Simulation summary

Sc2GaAl2N5 in R3m / DFT-r2SCAN / cell volume per atom 10 Å^3/atom
hexagonal B4 Sc1 V1 in No. 191 / DFT-PBEsol / electrical resistivity at 300 K 10 uOhm cm